First-principles data

Within r2SCAN, cubic MgRu2Sb (Fm-3m, cubic) is found to have a density ρ of 9.47 g/cm3, an E_coh of 4.45 eV/atom and a total DOS at the Fermi energy of 0.345 per eV per atom.
Within r2SCAN, rhombohedral Ba3Ca2Ti2O9 (R-3m, rhombohedral) is found to have a density ρ of 5.20 g/cm3, a formation energy with respect to competing phases of 67 meV atom⁻¹ and an E_coh of 6.07 eV/atom.
tetragonal Co2VO4 (I41/amd, tetragonal) was studied in r2SCAN+U+rVV10, where its density ρ equals 5.31 g/cm3 and its formation energy with respect to competing phases equals 46 meV atom⁻¹.
Within r2SCAN, cubic magnesium hexafluorosilicate (MgSiF6) (Fm-3m, cubic) is found to have a density ρ of 2.84 g/cm3, a formation energy with respect to competing phases of 10 meV atom⁻¹ and an E_coh of 5.03 eV/atom.